Q: What does PBEsol ΔSCF on r2SCAN+rVV10 geometries give for a C atom (in C2F3O2; bonded to 3 F and C) of reacted CF3COOH (split into C2F3O2 (on Zr) and H (on O)) on ZrO<sub>2</sub>(-111) (monoclinic, clean surface) (surface concentration Γ = 0.75 nm⁻²) (remark: its lab check passed, but had no case like this; other products may be lower)?
A: The C 1s BE (vs. E<sub>vac</sub> of the adsorbate-free surface, one-point calibration to experiment) is 297.12 eV.

Task: estimate the PBEsol ΔSCF on r2SCAN+rVV10 geometries result for a surface C atom (bonded to 3 H, and to C of the adsorbate; 1.0 Å below the adsorbate-free surface's top heavy atom) beside reacted tBuCOOH (turned into C6H13O2 (with CH3 from the slab, on Si)) on amorphous SiO<sub>2</sub> (OSiMe3: 2.1 nm⁻², OH: 2.1 nm⁻²) (surface concentration Γ = 0.69 nm⁻²) (remark: its lab check passed, but had no case like this; one small patch, and a learned potential made the glass; the surface is metastable, as it has a lower form; other products may be lower).
Answer: C 1s BE (vs. E<sub>vac</sub> of the adsorbate-free surface, one-point calibration to experiment) 289.23 eV

Q: What does r2SCAN ΔSCF on r2SCAN+rVV10 geometries give for a surface C atom (bonded to 3 Si, and to Si of the adsorbate; level with the adsorbate-free surface's top heavy atom) beside reacted SiH4 (split into SiH3 (on C) and H (on Si)) on bare 4H-SiC(11-20) (coverage 0.93 per nm²) (remark: its lab check passed, but had no case like this; other products may be lower)?
A: The C 1s BE (vs. E<sub>vac</sub> of the adsorbate-free surface, one-point calibration to experiment) is 288.66 eV, the C 1s chemical shift referenced to the substrate's own C 1s line is 0.85 eV, the initial-state term of ΔE<sub>B</sub>(C 1s) relative to the substrate line is 0.71 eV and the final-state (screening) contribution to the C 1s binding energy shift from the substrate line is 0.14 eV.

Task: estimate the PBEsol ΔSCF on r2SCAN+rVV10 geometries result for a C atom (bonded to 3 H and C) of intact adsorbed Pt(MeCp)Me3 on HfO<sub>2</sub>(-111) (monoclinic, clean surface) (surface concentration Γ = 0.76 nm⁻²) (remark: its lab check passed, but had no case like this).
Answer: C 1s BE (vs. E<sub>vac</sub> of the adsorbate-free surface, one-point calibration to experiment) 290.30 eV

Task: estimate the PBEsol ΔSCF on r2SCAN+rVV10 geometries result for a C atom (in C5HF6O2; bonded to O and 2 C; one of 2 alike) of reacted hexafluoroacetylacetone (enol) (split into C5HF6O2 (on Zn) and H (on O)) on bare wurtzite ZnO(10-10) (coverage 0.75 per nm²) (remark: its lab check passed, but had no case like this; other products may be lower; less sure, as electrons probably drifted into a level that the hole pulls down).
Answer: C 1s BE (vs. E<sub>vac</sub> of the adsorbate-free surface, one-point calibration to experiment) 292.29 eV

Q: What does PBEsol ΔSCF on r2SCAN+rVV10 geometries give for a C atom (in C6H18HfN3; bonded to 3 H and N; C-N 1.46 Å; one of 4 alike) of the adsorbed product of the step Hf(NMe2)3* → Hf(NMe2)2* + NMe2* (earlier: Hf(NMe2)4 dissociates at its bond to NMe2) on adsorbate-free Ge(100) with buckled Ge-Ge dimers in a p(2×2) arrangement (surface concentration Γ = 0.78 nm⁻²) (remark: its lab check passed, but had no case like this; the product may have lower forms)?
A: The C 1s BE (vs. E<sub>vac</sub> of the adsorbate-free surface, one-point calibration to experiment) is 291.16 eV.

Q: What does PBEsol ΔSCF on r2SCAN+rVV10 geometries give for a C atom (in C3H9Si; bonded to 3 H and Si) of reacted SiHMe3 (split into C3H9Si (on Ta) and H (on Ta)) on bare Ta(110) (coverage 0.81 per nm²) (remark: its lab check passed, but had no case like this; other products may be lower)?
A: The C 1s core-level binding energy relative to E<sub>F</sub> (calibrated against one experimental peak) is 283.88 eV.

Q: What does PBEsol ΔSCF on r2SCAN+rVV10 geometries give for a C atom (in C4H13HfN2O; bonded to 3 H and N; one of 4 alike) of the adsorbed product of the step O-Hf(NMe2)3* + H2O → O-Hf(NMe2)2(OH)* + HNMe2 (earlier: Hf(NMe2)4 binds at O-H and loses NMe2 as HNMe2) on hydroxylated hexagonal La2O3(0001), with 10.0 OH per nm² (coverage 0.83 per nm²) (remark: its lab check passed, but had no case like this; one of several forms of this termination; the surface is metastable, as it has a lower form; the product may have lower forms; a little less sure, as it converged slowly)?
A: The C 1s BE (vs. E<sub>vac</sub> of the adsorbate-free surface, one-point calibration to experiment) is 288.89 eV.

Task: estimate the PBEsol ΔSCF on r2SCAN+rVV10 geometries result for a C atom (in C9H21O3Ti; bonded to H, O and 2 C; C-O 1.41 Å, C-C 1.52 Å) of the adsorbed product of the step Ti(OiPr)4 → Ti(OiPr)3* + OiPr* on clean anatase TiO<sub>2</sub>(101) (surface concentration Γ = 0.86 nm⁻²) (remark: its lab check passed, but had no case like this; the product may have lower forms).
Answer: C 1s BE (vs. E<sub>vac</sub> of the adsorbate-free surface, one-point calibration to experiment) 292.54 eV

Task: estimate the r2SCAN ΔSCF on r2SCAN+rVV10 geometries result for a C atom (bonded to 3 H and C; 2.7 Å above the adsorbate-free surface's top heavy atom) of intact adsorbed GaEt3 on β-Si<sub>3</sub>N<sub>4</sub>(0001) slab terminated by 6.0 OH and 6.0 NH per square nanometer of surface (surface concentration Γ = 0.67 nm⁻²) (remark: its lab check passed, but had no case like this; the surface is metastable, as it has a lower form).
Answer: C 1s BE (vs. E<sub>vac</sub> of the adsorbate-free surface, one-point calibration to experiment) 289.29 eV

Task: estimate the RPBE ΔSCF on r2SCAN+rVV10 geometries result for a C atom (in C4H12N2Si; bonded to 3 H and N; one of 4 alike) of reacted SiH2(NMe2)2 (split into C4H12N2Si (on Ir) and 2 × H (on Ir)) on clean (111) surface of iridium (surface concentration Γ = 0.98 nm⁻²) (remark: its lab check passed, but had no case like this; other products may be lower; the hole is probably overscreened in this small cell; a charge-transfer final state, so the main line may lie higher).
Answer: C 1s core-level binding energy relative to E<sub>F</sub> (calibrated against one experimental peak) 285.73 eV

Task: estimate the PBEsol ΔSCF on r2SCAN+rVV10 geometries result for a C atom (bonded to 4 C; one of 2 alike) of intact adsorbed 2,2,6,6-tetramethyl-3,5-heptanedione (enol) on clean (111) surface of copper (surface concentration Γ = 0.67 nm⁻²) (remark: its lab check passed, but had no case like this).
Answer: C 1s core-level binding energy relative to E<sub>F</sub> (calibrated against one experimental peak) 285.47 eV

Q: What does r2SCAN ΔSCF on r2SCAN+rVV10 geometries give for a C atom (bonded to H and C, and to 2 Ru of the surface; one of 2 alike) of intact adsorbed C2H2 on Ru(0001)-p(2×2)-O (θ = 1/4, hcp sites) (surface concentration Γ = 0.99 nm⁻²)?
A: The C 1s core-level binding energy relative to E<sub>F</sub> (calibrated against one experimental peak) is 283.39 eV.

Q: What does RPBE ΔSCF on r2SCAN+rVV10 geometries give for a C atom (bonded to 3 H and N; one of 4 alike) of intact adsorbed SiMe2(NMe2)2 on clean (111) surface of platinum (surface concentration Γ = 0.94 nm⁻²) (remark: its lab check passed, but had no case like this)?
A: The C 1s core-level binding energy relative to E<sub>F</sub> (calibrated against one experimental peak) is 285.37 eV.

Q: What does r2SCAN ΔSCF on r2SCAN+rVV10 geometries give for a C atom (bonded to 3 H and O) of intact adsorbed MeOH on clean Cu<sub>2</sub>O(111) (surface concentration Γ = 0.81 nm⁻²) (remark: its lab check passed, but had no case like this; another termination may be more stable; the surface is metastable, as it has a lower form; includes a rearrangement of the slab; less sure, as electrons probably drifted into a level that the hole pulls down)?
A: The C 1s BE (vs. E<sub>vac</sub> of the adsorbate-free surface, one-point calibration to experiment) is 292.02 eV.

Task: estimate the r2SCAN ΔSCF on r2SCAN+rVV10 geometries result for a C atom (bonded to 3 H and C; C-C 1.52 Å) of intact adsorbed SiH3(NiPr2) on bare AlN(10-10) (coverage 1.08 per nm²) (remark: its lab check passed, but had no case like this; at best metastable, as a reacted form is lower).
Answer: C 1s BE (vs. E<sub>vac</sub> of the adsorbate-free surface, one-point calibration to experiment) 290.10 eV

Q: What does r2SCAN ΔSCF on r2SCAN+rVV10 geometries give for a C atom (bonded to 3 H and Si; one of 2 alike) of intact adsorbed SiMe2Cl2 on pristine NiSi(010) in the Pnma setting with b as the smallest lattice parameter (surface concentration Γ = 0.89 nm⁻²) (remark: its lab check passed, but had no case like this; the thin slab distorts; the surface is metastable, as it has a lower form; at best metastable, as a reacted form is lower; the hole is probably overscreened in this small cell)?
A: The C 1s core-level binding energy relative to E<sub>F</sub> (calibrated against one experimental peak) is 284.99 eV.

Task: estimate the HSE06 ΔSCF on r2SCAN+rVV10 geometries result for a C atom (bonded to H, 2 C and Pt; one of 3 alike) of intact adsorbed Pt(MeCp)Me3 on a-Al<sub>2</sub>O<sub>3</sub> (7.2 F/nm²) (surface concentration Γ = 0.90 nm⁻²) (remark: its lab check passed, but had no case like this; one small patch, and a learned potential made the glass; the surface is metastable, as it has a lower form).
Answer: C 1s BE (vs. E<sub>vac</sub> of the adsorbate-free surface, one-point calibration to experiment) 290.93 eV

Q: What does HSE06 ΔSCF on r2SCAN+rVV10 geometries give for a C atom (bonded to H and 2 O) of intact adsorbed HCOOH on clean In<sub>0.5</sub>Ga<sub>0.5</sub>As(110) (surface concentration Γ = 0.69 nm⁻²) (remark: its lab check passed, but had no case like this; the alloy is an ordered stand-in; less sure, as electrons probably drifted into a level that the hole pulls down)?
A: The C 1s BE (vs. E<sub>vac</sub> of the adsorbate-free surface, one-point calibration to experiment) is 293.72 eV.

Task: estimate the RPBE ΔSCF on r2SCAN+rVV10 geometries result for a C atom (in C9H24N3Zr; bonded to 2 H, N, C and Zr) of reacted Zr(NEtMe)4 (split into C9H24N3Zr (on Mo and O) and C3H8N (on Mo)) on p(2×1)-O/Mo(110) (0.5 ML, threefold hollow) (surface concentration Γ = 0.55 nm⁻²) (remark: its lab check passed, but had no case like this; other products may be lower).
Answer: C 1s core-level binding energy relative to E<sub>F</sub> (calibrated against one experimental peak) 285.93 eV

Task: estimate the PBEsol ΔSCF on r2SCAN+rVV10 geometries result for a C atom (bonded to H, N and C; one of 2 alike) of intact adsorbed pyridine on amorphous Ta<sub>2</sub>O<sub>5</sub> surface with OH at an areal density of 4.7 nm⁻² (surface concentration Γ = 0.79 nm⁻²) (remark: its lab check passed, but had no case like this; one small patch, and a learned potential made the glass; the surface is metastable, as it has a lower form).
Answer: C 1s BE (vs. E<sub>vac</sub> of the adsorbate-free surface, one-point calibration to experiment) 290.42 eV

Task: estimate the RPBE ΔSCF on r2SCAN+rVV10 geometries result for a C atom (bonded to H and 2 C, and to 2 Co of the surface) of intact adsorbed MgCp2 on clean (0001) surface of cobalt (surface concentration Γ = 1.19 nm⁻²) (remark: its lab check passed, but had no case like this; partly dissociated, with a bond stretched by over 18%; at best metastable, as a reacted form is lower).
Answer: C 1s core-level binding energy relative to E<sub>F</sub> (calibrated against one experimental peak) 284.64 eV

Q: What does PBEsol ΔSCF on r2SCAN+rVV10 geometries give for a C atom (in C2H6GaO; bonded to 3 H and O) of the adsorbed product of the step O-GaMe2* + N2O → O-GaMe(OMe)* + N2 (earlier: GaMe3 binds at O-H and loses Me as CH4) on hydroxylated β-Ga2O3(010), with 5.8 terminal OH and 5.8 bridging OH per nm² (coverage 0.73 per nm²) (remark: its lab check passed, but had no case like this; the product may have lower forms)?
A: The C 1s BE (vs. E<sub>vac</sub> of the adsorbate-free surface, one-point calibration to experiment) is 291.21 eV.

Task: estimate the PBEsol ΔSCF on r2SCAN+rVV10 geometries result for a C atom (in C2H5Zn; bonded to 2 H, C and Zn) of the adsorbed product of the step ZnEt2 → ZnEt* + Et* on clean InAs(110) (surface concentration Γ = 0.64 nm⁻²) (remark: its lab check passed, but had no case like this; the product may have lower forms).
Answer: C 1s BE (vs. E<sub>vac</sub> of the adsorbate-free surface, one-point calibration to experiment) 288.66 eV